gaseous Ru(Me-amd) (name: (N,N'-dimethylacetamidinato)ruthenium) was studied in G0W0@ωB97X-D3(BJ)//ωB97X-D3(BJ) (remark: not checked against measurements; a ground state's spin is unsure), where its binding energy of occupied level 7 (counted from the highest, with levels of like energy grouped) equals 8.6 eV, its binding energy of occupied level 8 (counted from the highest, with levels of like energy grouped) equals 9.2 eV, its binding energy of occupied level 9 (counted from the highest, with levels of like energy grouped) equals 9.7 eV, its binding energy of occupied level 10 (counted from the highest, with levels of like energy grouped) equals 10.0 eV, its binding energy of occupied level 11 (counted from the highest, with levels of like energy grouped) equals 10.5 eV and its binding energy of occupied level 12 (counted from the highest, with levels of like energy grouped) equals 11.1 eV.
Within G0W0@ωB97X-D3(BJ)//ωB97X-D3(BJ), gaseous Mn(O2CH) (name: (formato)manganese) (remark: not checked against measurements) is found to have a binding energy of occupied level 7 (counted from the highest, with levels of like energy grouped) of 13.7 eV, a binding energy of occupied level 8 (counted from the highest, with levels of like energy grouped) of 14.0 eV, a binding energy of occupied level 9 (counted from the highest, with levels of like energy grouped) of 15.4 eV, a binding energy of occupied level 10 (counted from the highest, with levels of like energy grouped) of 15.7 eV, a binding energy of occupied level 11 (counted from the highest, with levels of like energy grouped) of 16.1 eV and a binding energy of occupied level 12 (counted from the highest, with levels of like energy grouped) of 16.5 eV.
Within G0W0@ωB97X-D3(BJ)//ωB97X-D3(BJ), gaseous Si(NHMe) (name: (methylamido)silicon) (remark: not checked against measurements) is found to have a binding energy of occupied level 7 (counted from the highest, with levels of like energy grouped) of 15.7 eV, a binding energy of occupied level 8 (counted from the highest, with levels of like energy grouped) of 17.5 eV, a binding energy of occupied level 9 (counted from the highest, with levels of like energy grouped) of 22.3 eV and a binding energy of occupied level 10 (counted from the highest, with levels of like energy grouped) of 27.7 eV.
Within G0W0@ωB97X-D3(BJ)//ωB97X-D3(BJ), gaseous MoOClBr (name: bromochlorooxomolybdenum) (remark: not checked against measurements) is found to have a binding energy of occupied level 7 (counted from the highest, with levels of like energy grouped) of 12.9 eV, a binding energy of occupied level 8 (counted from the highest, with levels of like energy grouped) of 13.4 eV, a binding energy of occupied level 9 (counted from the highest, with levels of like energy grouped) of 13.7 eV, a binding energy of occupied level 10 (counted from the highest, with levels of like energy grouped) of 14.5 eV, a binding energy of occupied level 11 (counted from the highest, with levels of like energy grouped) of 14.8 eV and a binding energy of occupied level 12 (counted from the highest, with levels of like energy grouped) of 14.9 eV.
Within G0W0@ωB97X-D3(BJ)//ωB97X-D3(BJ), gaseous SiCl3(OSiH3) (name: trichloro(siloxy)silane) is found to have a binding energy of occupied level 7 (counted from the highest, with levels of like energy grouped) of 16.0 eV and a binding energy of occupied level 8 (counted from the highest, with levels of like energy grouped) of 17.6 eV.
gaseous HfF2Cl2 (name: dichlorodifluorohafnium) was studied in G0W0@ωB97X-D3(BJ)//ωB97X-D3(BJ) (remark: not checked against measurements), where its binding energy of occupied level 7 (counted from the highest, with levels of like energy grouped) equals 15.9 eV, its binding energy of occupied level 8 (counted from the highest, with levels of like energy grouped) equals 16.5 eV, its binding energy of occupied level 9 (counted from the highest, with levels of like energy grouped) equals 25.2 eV and its binding energy of occupied level 10 (counted from the highest, with levels of like energy grouped) equals 36.4 eV.
Within G0W0@ωB97X-D3(BJ)//ωB97X-D3(BJ), gaseous Si(iPr)3 (name: triisopropylsilicon) (remark: not checked against measurements) is found to have a binding energy of occupied level 7 (counted from the highest, with levels of like energy grouped) of 13.6 eV, a binding energy of occupied level 8 (counted from the highest, with levels of like energy grouped) of 13.9 eV, a binding energy of occupied level 9 (counted from the highest, with levels of like energy grouped) of 14.1 eV, a binding energy of occupied level 10 (counted from the highest, with levels of like energy grouped) of 14.8 eV, a binding energy of occupied level 11 (counted from the highest, with levels of like energy grouped) of 15.4 eV and a binding energy of occupied level 12 (counted from the highest, with levels of like energy grouped) of 15.8 eV.
gaseous Si(OH)(OtBu)2 (name: bis(tert-butoxo)(hydroxo)silicon) was studied in G0W0@ωB97X-D3(BJ)//ωB97X-D3(BJ) (remark: not checked against measurements), where its binding energy of occupied level 7 (counted from the highest, with levels of like energy grouped) equals 12.6 eV, its binding energy of occupied level 8 (counted from the highest, with levels of like energy grouped) equals 12.9 eV, its binding energy of occupied level 9 (counted from the highest, with levels of like energy grouped) equals 13.1 eV, its binding energy of occupied level 10 (counted from the highest, with levels of like energy grouped) equals 13.1 eV, its binding energy of occupied level 11 (counted from the highest, with levels of like energy grouped) equals 13.3 eV and its binding energy of occupied level 12 (counted from the highest, with levels of like energy grouped) equals 13.6 eV.
Within G0W0@ωB97X-D3(BJ)//ωB97X-D3(BJ), gaseous Pt(cod) (name: (1,5-cyclooctadiene)platinum) (remark: not checked against measurements) is found to have a binding energy of occupied level 7 (counted from the highest, with levels of like energy grouped) of 10.3 eV, a binding energy of occupied level 8 (counted from the highest, with levels of like energy grouped) of 11.2 eV, a binding energy of occupied level 9 (counted from the highest, with levels of like energy grouped) of 11.7 eV, a binding energy of occupied level 10 (counted from the highest, with levels of like energy grouped) of 12.1 eV, a binding energy of occupied level 11 (counted from the highest, with levels of like energy grouped) of 12.5 eV and a binding energy of occupied level 12 (counted from the highest, with levels of like energy grouped) of 13.0 eV.
gaseous SF4Cl (name: chlorotetrafluorosulfur) was studied in G0W0@ωB97X-D3(BJ)//ωB97X-D3(BJ) (remark: not checked against measurements), where its binding energy of occupied level 7 (counted from the highest, with levels of like energy grouped) equals 16.1 eV, its binding energy of occupied level 8 (counted from the highest, with levels of like energy grouped) equals 16.5 eV, its binding energy of occupied level 9 (counted from the highest, with levels of like energy grouped) equals 17.0 eV, its binding energy of occupied level 10 (counted from the highest, with levels of like energy grouped) equals 18.1 eV, its binding energy of occupied level 11 (counted from the highest, with levels of like energy grouped) equals 18.6 eV and its binding energy of occupied level 12 (counted from the highest, with levels of like energy grouped) equals 20.5 eV.
Within G0W0@ωB97X-D3(BJ)//ωB97X-D3(BJ), gaseous SiEt2Cl (name: chlorodiethylsilicon) (remark: not checked against measurements) is found to have a binding energy of occupied level 7 (counted from the highest, with levels of like energy grouped) of 13.1 eV, a binding energy of occupied level 8 (counted from the highest, with levels of like energy grouped) of 13.3 eV, a binding energy of occupied level 9 (counted from the highest, with levels of like energy grouped) of 14.3 eV, a binding energy of occupied level 10 (counted from the highest, with levels of like energy grouped) of 15.1 eV, a binding energy of occupied level 11 (counted from the highest, with levels of like energy grouped) of 15.6 eV and a binding energy of occupied level 12 (counted from the highest, with levels of like energy grouped) of 16.2 eV.
Within G0W0@ωB97X-D3(BJ)//ωB97X-D3(BJ), gaseous IrFCl (name: chlorofluoroiridium) (remark: not checked against measurements) is found to have a binding energy of occupied level 7 (counted from the highest, with levels of like energy grouped) of 13.2 eV, a binding energy of occupied level 8 (counted from the highest, with levels of like energy grouped) of 13.8 eV, a binding energy of occupied level 9 (counted from the highest, with levels of like energy grouped) of 13.9 eV, a binding energy of occupied level 10 (counted from the highest, with levels of like energy grouped) of 14.6 eV, a binding energy of occupied level 11 (counted from the highest, with levels of like energy grouped) of 15.9 eV and a binding energy of occupied level 12 (counted from the highest, with levels of like energy grouped) of 16.6 eV.